Simulation summary

| formula | space group | functional | remark | net magnetic moment μ [μ_B/atom] |
|---|---|---|---|---|
| tetragonal LiGaO2 | I4_1/amd | r²SCAN | - | 0.0 |
| orthorhombic HgCl2 | Pnma | HSE06+D3 | - | 0.0 |
| monoclinic AuPS4 | C2 | optB86b-vdW | - | 0.0 |
| La2Pt2InGe3 | Immm | PBEsol | - | 0.0 |
| tetragonal ThRuTe | P4/nmm | r2SCAN+rVV10 | the magnetic order is undecided | 0.3 |
| monoclinic AgAuS2 | C2/m | r²SCAN | - | 0.0 |
| monoclinic Ba3BiAlO3 | P2_1/m | r2SCAN+rVV10 | - | 0.0 |
| Pd3PtSe | Cmcm | r²SCAN | - | 0.0 |
| hexagonal NaBaPt | P6_3/mmc | PBE | - | 0.0 |
| orthorhombic Ba2CaAl2Si2 | Immm | PBE | - | 0.0 |
| β-GaAlO3 | - | r2SCAN+rVV10 | - | 0.0 |
| kyawthuite (BiSbO4) | C2/c | r2SCAN+D4 | - | 0.0 |
| triclinic Na2SiTeO6 | P-1 | PBE | - | 0.0 |
| hexagonal NaAlSi | P6_3/mmc | PBE | - | 0.0 |
| orthorhombic CrICl | Pmmn | r2SCAN+rVV10 | - | 0.0 |
| MgIr3B4 | P63/m | r²SCAN | - | 0.0 |
| YAlF6 | R-3m | r²SCAN | - | 0.0 |
| monoclinic Tl2Cu2SiO4 | C2/c | r2SCAN+rVV10 | - | 0.0 |
| cubic CaYAu | F-43m | r²SCAN | - | 0.0 |
| orthorhombic Cs2Ge2O3 | Pnma | r²SCAN | - | 0.0 |
| monoclinic NaAcS2 | P2/m | PBEsol | - | 0.0 |
| ThTe2 | Immm | r2SCAN+rVV10 | - | 0.0 |
| orthorhombic AcPt2Sn | Pmma | r2SCAN+rVV10 | - | 0.0 |
| orthorhombic La3BiO4I4 | Pmm2 | r²SCAN | - | 0.0 |